DFT results

Si-substituted Hf0.75Zr0.25O2 with the tetragonal P42/nmc structure and an Si cation fraction of 3.12%, 0 GPa, Hf23Zr8SiO64 quasirandom supercell, single configuration
functional: r²SCAN+rVV10
remark: not checked against measurements; the tetragonal cell is distorted, and is tetragonal only on average
min(a_pc, b_pc, c_pc): 5.053 Å
intermediate pseudocubic lattice constant: 5.063 Å
largest pseudocubic lattice parameter: 5.199 Å

scandium trialuminide (Pm-3m, no. 221), randomly distributed substitutional Mo on Sc sites, concentration 12% on the scandium sublattice, 2.9 per 100 sites overall
functional: LDA on PBEsol geometries
Fermi-level DOS per atom: 0.36 states/(eV atom)

the reaction CCHCC* → CCHC* + C* on Si-terminated HfSi(210) (axes b < c < a)
functional: harmonic transition-state theory on RPBE//rev-vdW-DF2
log10 of the forward rate constant in s⁻¹ at 200 °C: -0.3
log10 of the forward rate constant in s⁻¹ at 300 °C: 2.1
log10 of the forward rate constant in s⁻¹ at 400 °C: 3.7

cubic yttrium(III) oxide, Ge-on-Y substitution paired with a Ge-on-Y substitution (GeY–GeY), charge +1, spin 1/2, on the Y site with 6 O at a mean 2.28 Å and the Y site with 6 O at a mean 2.28 Å, about C1 symmetry, nucleus: Ge with 3 O at 1.82 to 1.89 Å, part of the defect and with the most spin
functional: hybrid DFT (HSE06)
remark: this charge is never the stable one; the sign means little, as η is near 1
nuclear quadrupole coupling constant C_Q of ⁷³Ge: 18.6 MHz
asymmetry of the EFG tensor: 0.95

amorphous mixed oxide of indium, gallium and zinc in the atomic proportions 1:4:1, O atom (bonded to 1 In and 2 Ga at 1.78 to 2.17 Å), defect-free, melt-quenched sample 7
functional: DFT (r2SCAN)
remark: such values missed their lab check; a learned potential made the glass
C_Q (e²qQ/h) of ¹⁷O: 4.92 MHz
asymmetry η_Q of the quadrupole coupling tensor: 0.31

a-In-Ga-O (cation ratio In:Ga = 1:2), O atom (bonded to 3 In and 1 Ga at 1.88 to 2.51 Å), defect-free, melt-quenched sample 3
functional: HSE06 on r²SCAN geometries
remark: such values missed their lab check; a learned potential made the glass; the sign means little, as η is near 1
C_Q (e²qQ/h) of ¹⁷O: 2.00 MHz

α-cristobalite SiO2(101) with 4.9 single silanols per nm², O atom (in C4H9O2Sb; bonded to C and Sb; accepting an H bond from O; one of 2 alike) of the adsorbed product of the step O-Sb(OEt)2* + H → O-Sb(OEt)(OCHMe)* + H2 (earlier: Sb(OEt)3 binds at O-H and loses OEt as EtOH), coverage 0.61 per nm²
functional: HSE06 ΔSCF on r²SCAN+rVV10 geometries
remark: not checked against measurements; the product may have lower forms; less sure, as electrons probably drifted into a level that the hole pulls down
core-level O 1s binding-energy shift (relative to O bonded to C and Sb in gaseous Sb(OEt)3): 0.21 eV

diamond-cubic germanium, substitutional C dopant paired with a substitutional Bi dopant (CGe–BiGe), at the measured lattice, charge -1, C3v symmetry, local vibrational mode: the 2nd highest of 2
functional: RPBE
remark: the structure may be metastable in r2SCAN; may depend on the cell's size and k-points
harmonic frequency: 323 1/cm